Simulation summary

r²SCAN+rVV10 run on a single Zr adatom on Ta(100) (remark: functionals disagree on its spin) finished: distance to the closest Ta atom at the energetically most favorable site = 2.85 Å, height h at the preferred adsorption site, above the top atom of the clean surface = 1.75 Å, q_Bader at the most stable adsorption site = 0.33 e, unsigned Hirshfeld spin moment of the adatom in its ground-state adsorption site = 1.19 μB